Calculations on a rearranged form of bare monoclinic ZrO2(001), after adsorbing 11.2 HCl per nm² (1.07 nm² cell) with r2SCAN+rVV10 (remark: a rebuilt layer, which a real surface needn't reach) yield an E_vac(modified) − E_vac(unmodified), each relative to the potential deep in the slab of 1.18 eV.

Calculations on Ge(111), each top Ge atom capped by one Cl, after adsorption of 1.6 Cl nm⁻² (1.25 nm² supercell) with HSE06//r2SCAN+rVV10 (remark: a rebuilt layer, which a real surface needn't reach; r2SCAN+rVV10 missed its lab check on level shifts) yield an E_vac(modified) − E_vac(unmodified), each relative to the potential deep in the slab of 0.18 eV.